First-principles data

crystal & symmetry & system & method & calculated HOMO-LUMO energy gap ΔE$_{HL}$ [eV] \\
\hline
monoclinic InVO$_4$ & No. 12 & Ti substituting for In (Ti$_{In}$) (site 2 of 2), 1 in 4 & PBEsol & 0.000 \\